Simulation summary

compound  system  theory  remark  result
N-vacancy–2H complex near the interface of an Al2O3 overlayer on GaN(0001)  1.5 Å into the GaN from interface 1, the Ga face, (0001), of GaN against Al2O3  HISS  one site in one model; one charge is only metastable; an unsure charge correction; the same calculation in HSE06 missed its lab check  trap energy E_T − E_V for the -1/-3 transition, with respect to the GaN valence band 4.39 eV; trap energy E_T − E_V for the -2/-3 transition, with respect to the GaN valence band 4.34 eV
a Si dangling bond (backed by three N) with As in place of the Si near the interface of Si3N4 on the polar faces of GaN  1.0 Å into the amorphous Si3N4 from interface 2, the N face, (000-1), of GaN against Si3N4  TASK  one site in one model; one charge is only metastable; the glass itself may hold the carrier; includes a wider rearrangement of the stack; the same calculation in HSE06 missed its lab check  trap energy E_T − E_V for the +1/0 transition, with respect to the GaN valence band -0.16 eV